Computed values

ZrO2 (Pca21), Ge on Zr's site by r2SCAN → minimum Ge–O interatomic distance in charge state -2 2.00 Å, Ge displacement from the ideal lattice site, charge state -2 0.23 Å
an isolated pair of neutral Ne and Ta atoms, lowest electronic state found, head-on collision, by centre-of-mass energy by scalar-relativistic r²SCAN (remark: not checked against measurements; lacks spin-orbit coupling, which matters here) → distance of closest approach r0 at E = 1 eV 1.999 Å, distance of closest approach r0 at E = 3 eV 1.737 Å, distance of closest approach r0 at E = 10 eV 1.464 Å, distance of closest approach r0 at E = 30 eV 1.215 Å, distance of closest approach r0 at E = 100 eV 0.939 Å, distance of closest approach r0 at E = 300 eV 0.715 Å
amorphous indium gallium oxide with an atomic In:Ga ratio of 1:2, O atom (bonded to 2 In and 2 Ga; 3.69 Å from the defect) at interstitial H (charge -1; as a hydroxyl; nearest metals In at 2.4 Å, In at 2.7 Å, In at 2.7 Å, In at 2.8 Å and In at 3.0 Å) by r2SCAN (remark: not checked against measurements; a learned potential made the glass; it may ionize in a larger cell; metals trap two of the electrons, and in HSE06 such forms are almost never as stable as charge +1; includes a lasting rearrangement of the glass; without the cell's charged background, about 0.2 eV higher per unit of positive charge; with the core hole its sign may differ) → O 1s binding energy shift without final-state effects, relative to the O average in the defect-free film 0.06 eV, change in the atom's initial-state O 1s binding energy on introducing the defect -0.58 eV
a-InGaZnO₄, O atom (bonded to 3 In and 1 Ga; 3.38 Å from the defect) at an O vacancy holding one H (charge -1; as H on metal; the missing O was bonded to 2 Ga and 1 Zn; nearest metals In at 2.0 Å, In at 2.1 Å, In at 2.4 Å, Ga at 2.8 Å and Ga at 3.5 Å) by LAK on r²SCAN geometries (remark: such values missed their lab check; a learned potential made the glass; it may ionize in a larger cell; metals trap two of the electrons, and in HSE06 such forms are almost never as stable as charge +1) → nuclear quadrupole coupling constant C_Q of ¹⁷O -2.31 MHz
elementary step *MoF → *Mo + *F on Mo(321) by optB88-vdW//rev-vdW-DF2 (remark: the same calculation in rev-vdW-DF2 missed its lab check) → transition-state energy relative to the adsorbed reactant 0.36 eV
gaseous TaCl3(OEt), name: trichloro(ethoxo)tantalum by ωB97M-V//ωB97X-D3(BJ) (remark: spin-contaminated) → anion energy change on optimisation from the neutral molecule's geometry -0.75 eV
bilayer of α-In2Se3-type In2S3 (fourfold side down) in AbBcA CbBaC stacking, stacking notation starts at the bottom, capitals mark anions by rev-vdW-DF2 (remark: not checked against measurements; rough, as the gap is nearly or fully closed; a layer's own planes slip at some shifts, so it may keep its form only by symmetry; sensitive to the choice of valence shells) → energy relative to AbBcA BaAcB stacking 0.25 meV per unit cell, van der Waals gap (distance between facing atomic planes) 2.907 Å
interstitial O near the interface of amorphous Al2O3 on amorphous InGa3Zn2O8, 1.2 Å into the amorphous Al2O3 from interface 2, bonded to 1 Ga + 1 O + 1 Zn at charge +2, bonded to 2 Al + 1 Zn at charge -2 by HSE06 (remark: one site in one model; a metastable level; includes a wider rearrangement of the stack; not converged with the cell's size; this method missed its lab check) → defect level (-1/-2) above EV of a-InGa₃Zn₂O₈ 1.80 eV, energy from the -1/-2 transition level up to the amorphous InGa₃Zn₂O₈ CBM 1.06 eV, defect level (-1/-2) above EV of a-Al₂O₃ 1.45 eV, energy from the -1/-2 transition level up to the amorphous Al₂O₃ CBM 3.99 eV
gas-phase dissociative electron attachment e⁻ + HfCp2(OH) → HfCp2⁻ + OH by PBE0-D3(BJ)//ωB97X-D3(BJ) (remark: not checked against measurements) → Eth (thermochemical, 0 K) 5.04 eV
tantalum (Im3̄m), suspended (100)-oriented film, 2.98 nm in thickness,, 18-monolayer film, J ∥ [001], 300 K by RPBE on rescaled r²SCAN geometries (remark: not checked against measurements) → ballistic-limit G/W 51.5 G₀/nm, ballistic conductance per unit area 1.33 ×10¹⁵ S/m², ratio of ballistic conductance per cross-sectional area to that of the bulk 0.762, conductivity normalised by its bulk value at the same constant τ 0.659
bare TiN (100) substrate, surface Ti atom (bonded to 5 N, and to Ru of the adsorbate; 0.1 Å above the adsorbate-free surface's top heavy atom) beside the adsorbed product of the step Ru(dmbd)(CO)3 → Ru(dmbd)(CO)2* + CO* (dmbd = 2,3-dimethylbutadiene), surface coverage 0.86 nm⁻² by RPBE ΔSCF on r²SCAN+rVV10 geometries (remark: its lab check passed, but had no case like this; the product may have lower forms) → Ti 2p3/2 core-level shift with respect to the substrate line 0.32 eV
amorphous SiO₂ with 4.1 OH/nm², reaction OH* + APTES → C9H22NO3Si* + H2O (APTES = (3-aminopropyl)triethoxysilane), 1.45 nm² supercell by r²SCAN+rVV10 (remark: one patch of a glass that a learned potential made; the slab has a lower form) → final-state (FS) bond length of the new Si–N bond 1.68 Å
aqueous oxidation of the Si-Si bond of Si(OH)3-SiH3 (a cluster model of silicon) by H2O2 with F⁻, 3 extra explicit H2O, preassociated etchant at 1 mol/L, multistep oxidation by ωB97M-V/SMD//B3LYP-D4 (remark: this method missed its lab check) → Δ‡G at 25 °C (greatest increase from the reactants or any preceding local minimum) 78.2 kJ mol⁻¹, log10 of the reaction rate per bond in 1/s from the Eyring equation at 25 °C with the preassociated etchant complex at 1 M -0.9
amorphous indium zinc oxide with an atomic In:Zn ratio of 1:3, O atom (bonded to 1 In and 3 Zn; 3.75 Å from the defect) at interstitial H (charge -1; as a hydroxyl; nearest metals Zn at 2.4 Å, In at 2.5 Å, Zn at 2.6 Å, In at 2.6 Å and Zn at 2.8 Å) by LAK on r²SCAN geometries (remark: such values missed their lab check; a learned potential made the glass; metals trap two of the electrons, and in HSE06 such forms are almost never as stable as charge +1; includes a lasting rearrangement of the glass) → nuclear quadrupole coupling constant C_Q of ¹⁷O 3.49 MHz
bare (010) surface plane of NiSi (Pnma indexing, shortest cell edge along b), reaction MoOCl4 → MoOCl3* + Cl*, 1.13 nm² supercell by rev-vdW-DF2//r²SCAN+rVV10 (remark: not checked against measurements; a structure isn't fully relaxed; the slab has a lower form) → reaction energy before product desorption, relative to the separated reactants, with the surface annealed -4.08 eV
amorphous indium gallium oxide with an atomic In:Ga ratio of 1:5, Ga atom (bonded to 4 O; 3.61 Å from the defect) at an O vacancy holding one H (charge +1; as H on metal; the missing O was bonded to 3 Ga; nearest metals Ga at 2.0 Å, Ga at 2.2 Å, Ga at 2.7 Å, Ga at 3.0 Å and Ga at 3.3 Å) by r2SCAN (remark: such values missed their lab check; a learned potential made the glass; includes a lasting rearrangement of the glass) → ⁷¹Ga quadrupole coupling constant (C_Q) 19.0 MHz, asymmetry parameter η of the electric field gradient tensor 0.66